amorphous form of InGaZnO4, Ga atom (neighbours O at 1.81, 1.86 and 1.88 Å; nearest metal Zn at 2.68 Å; 1.88 Å from the defect) with the most spin in its sphere at an O vacancy holding one H (charge 0; as H on metal; the missing O was bonded to 1 In, 1 Ga and 1 Zn; nearest metals Ga at 1.9 Å, Zn at 1.9 Å, In at 2.5 Å, Ga at 2.6 Å and In at 2.9 Å); LAK on r2SCAN geometries (remark: a learned potential made the glass; it may ionize in a larger cell; this form is never the stable one in HSE06); site-projected s spin magnetisation (PAW sphere) 0.109 electrons; p-projected spin density integrated over the atomic PAW sphere 0.123 electrons; l = 2 spin population in the atom's PAW augmentation sphere 0.007 electrons
hydroxylated anatase TiO2(001), with 4.7 terminal OH per nm², surface Ti atom (bonded to 6 O; 1.5 Å below the adsorbate-free surface's top heavy atom; Ti-O 1.81 to 2.16 Å) beside intact adsorbed ZrCl4, coverage 0.78 per nm²; PBEsol ΔSCF on r2SCAN+rVV10 geometries (remark: its lab check passed, but had no case like this; the real surface's full reconstruction is left out; its calibration, in a metal, may not carry over; less sure, as electrons probably drifted into a level that the hole pulls down; less sure for a transition metal in a compound); Ti 2p3/2 binding energy (referenced to the vacuum level of the adsorbate-free surface, calibrated to one measured line) 462.77 eV
Ir Σ5 (001) twist GB (fcc) with Sn, one solute atom per 0.74 nm²; DFT-PBEsol (remark: only its sign in r2SCAN was checked against measurements); Δ(2γ_int) per solute atom in the Rice-Wang model, solute in the as-cleaved position (negative = embrittling) -1.64 eV
bare WC(0001), ending in W, ordered monolayer of the thiol C12H26S (R-SH → RS* + ½ H2, R = dodecyl), 5.47 molecules per nm², 2 per cell; optB88-vdW on rev-vdW-DF2 geometries (remark: this kind of calculation missed its lab check; such changes were mostly too negative; noisy by about 0.05 eV); work-function modification Δϕ due to the coating -2.42 eV
P on Si's site with added H near the interface of HfO2/SiO2 on Si0.75Ge0.25(001) strained to Si, 7.3 Å into the Si0.75Ge0.25 from interface 1, the upper (001) face of Si0.75Ge0.25 against SiO2; DFT-HSE06 (remark: one site in one model; the passivant doesn't stay bonded at the defect; its depth differs with its charge; not checked against measurements); binding energy with respect to free atomic hydrogen for a mid-gap Fermi level in Si0.75Ge0.25 (positive means favourable) 1.14 eV; H binding energy Eb (free-atom reference, positive if bound, EF at the Si0.75Ge0.25 CBM) 1.59 eV
CH3CHI* on dmbd-precovered Ru(0001) (1.3 dmbd/nm²), 1.59 nm² cell, dmbd: 2,3-dimethylbutadiene; rev-vdW-DF2 (remark: this method missed its lab check on clean surfaces); reaction energy to form it from the gases CH4, HI and H2 1.98 eV
amorphous gallium zinc oxide with an atomic Ga:Zn ratio of 1:1, O atom (bonded to 1 Ga and 2 Zn; 3.25 Å from the defect) at interstitial H (charge -1; as a hydroxyl; nearest metals Zn at 2.2 Å, Zn at 2.3 Å, Zn at 2.4 Å, Zn at 2.5 Å and Zn at 2.8 Å); DFT-r2SCAN (remark: not checked against measurements; a learned potential made the glass; metals trap two of the electrons; includes a lasting rearrangement of the glass; without the cell's charged background, about 0.2 eV higher per unit of positive charge; with the core hole its sign may differ); O 1s binding energy shift in the initial-state approximation, relative to the O mean in the pristine film -0.67 eV; initial-state contribution to the O 1s binding energy shift, referenced to the same atom with no defect present -0.18 eV
AlN(10-10) with Al-NH2 and N-H surface groups, one on each top Al and N atom, reaction N-AlMe(OiPr)* + N2H4 → N-Al(OiPr)(NHNH2)* + CH4 (co-reactant's ligand exchange; following N-H* + AlMe2(OiPr) → N-AlMe(OiPr)* + CH4; the grafted Al is bonded to one N and one NH2 of the surface), 0.93 nm² cell; transition-state theory on rev-vdW-DF2//r2SCAN+rVV10 (remark: r2SCAN+rVV10 missed its lab check on barriers; a higher saddle may lie on the way; a lower path may exist); log10[k(300 °C)/s⁻¹], starting from the adsorbed state -0.4; log10[k(400 °C)/s⁻¹], starting from the adsorbed state 1.6
amorphous Hf2Si2O5N2 network, reaction Si-O + HBr → Si-Br + H-O of one molecule with one Si-O bond, at the bond with the lowest transition state found; r2SCAN+rVV10 (remark: barely checked against measurements; a learned potential made the glass; probably about 0.2 eV too low, to judge by coupled cluster on molecules; the search is unsure in glasses with a metal; the molecule may have easier ways to react; the attacked bond doesn't fully break; includes the molecule's move from another atom, where it may react more easily); transition-state energy above the molecule's lowest state beside the bond 0.41 eV
gaseous AlH(iBu), name: hydrido(isobutyl)aluminium; binary-encounter-Bethe (BEB) theory on G0W0 levels//ωB97X-D3(BJ) (remark: not checked against measurements); electron ionization (EI) cross-section peak energy 65 eV
α-cristobalite SiO2(101) with a single-silanol density of 4.9 nm⁻², band of the antisymmetric C-H stretch of CH3 bonded to N (the higher in wavenumber of 2 such; 6 modes per cell) at the reacting site after the step La-O-H* + Hf(NMe2)4 → La-O-Hf(NMe2)3* + HNMe2 (earlier: LaCp3 binds at O-H and loses Cp as CpH, then H2O replaces the grafted group's Cp with OH, releasing CpH (twice)), 1.6 nm² cell; DFT-PBEsol (remark: not checked against measurements; another conformer than in r2SCAN+rVV10; other bonds also changed, which the equation doesn't show; the product may have lower forms; rough, from few k-points); IR intensity per cell summed over both in-plane directions 120 km/mol
aqueous equilibrium [Ca(C3H3O4)(H2O)6]⁺ + H2O ⇌ [Ca(C3H2O4)(H2O)7] + H⁺, ligand, in any protonation state: malonate; ωB97M-V/SMD//B3LYP-D4 with 12 explicit outer waters (remark: this method missed its lab check; the method's mean absolute error on like measurements is 1.6 log units); pKa (25 °C) 3.5; ΔrG° at 25 °C 19.7 kJ mol⁻¹
otherwise clean Si0.5Ge0.5(001)-(2×1) strained to the Si lattice constant (−2.0%), reaction AsH* → As* + H* (decomposition of an adsorbed fragment; the group's H moves to a surface Si atom that is two bonds from its site) bridging the two atoms of one dimer (Si and Si), 2.36 nm² cell; RPBE//r2SCAN+rVV10 (remark: r2SCAN+rVV10 missed its lab check on barriers; one random arrangement of the alloy); activation energy barrier (Ea) 0.55 eV; activation energy for the back reaction 0.63 eV
vapor-phase ligand metathesis of RuF5 with SiH(CH3)3 giving RuHF4 and SiF(CH3)3; ωB97X-D3(BJ); interatomic distance R(Ru-H) of the newly created bond in the first product 1.55 Å; Mayer bond order of the new Ru-H bond in the first product 0.93; charge on Ru in the first product from Hirshfeld population analysis 0.88 e; d(Si–F) of the new bond in the second product 1.62 Å; second-product Mayer bond order for the newly created Si–F bond 1.07; charge on the silicon centre in the second product by Hirshfeld partitioning 0.45 e
Na/Ta co-doped CaTiO3 perovskite (2 Na replacing Ca and 2 Ta replacing Ti per 8 f.u.), one quasi-random cell, stress-free, space group P1; r2SCAN+rVV10 (remark: not checked against measurements); average Ta–ligand bond length 1.974 Å; shortest bond distance involving tantalum 1.925 Å; effective coordination number (ECN) of tantalum 6; max. Ta displacement from ideal site 0.06 Å; max. O displacement from ideal site 0.54 Å
polar Pca2₁ HfO2 containing Gd on 6.25% of cation sites together with compensating O-site vacancies on 1.56% of O sites, (001) film at +1% biaxial strain, one quasi-random Hf30Gd2O63 cell, uniform polarization reversal with oxygen crossing the cation planes, through Pbcm; DFT (LDA) (remark: the same calculation in r2SCAN+rVV10 missed its lab check; real films switch at far lower fields); forward intrinsic coercive field (maximum-slope estimate from the switching path) 18.2 MV/cm; intrinsic coercive field from max. dE/dP along the path, backward switching 17.9 MV/cm